{"formula": "amorphous germanium-arsenic-selenium (21 at.% Ge, 42 at.% As and 37 at.% Se)", "xc": "r2SCAN with HSE06's shift", "remark": "a learned potential made the glass", "refractive index at 1550 nm": 3.238}
{"formula": "amorphous Ge21Te40S39", "xc": "r2SCAN with HSE06's shift", "remark": "a learned potential made the glass; this method failed a lab check: Tauc gap, between like materials", "calculated Tauc bandgap Eg [eV]": 0.986}
{"formula": "amorphous Fe57B25Nb18", "xc": "r2SCAN meta-GGA", "remark": "a learned potential made the glass", "density (d) [g cm⁻³]": 7.505, "CN_avg": 12.0, "average bond length d_avg [angstrom]": 2.523, "E_form [eV per atom]": -0.0315}
{"formula": "amorphous Si60Al28Mg6P6 oxide", "xc": "r2SCAN with HSE06's shift", "remark": "a learned potential made the glass", "calculated Tauc bandgap Eg [eV]": 6.71, "refractive index at 633 nm": 1.487}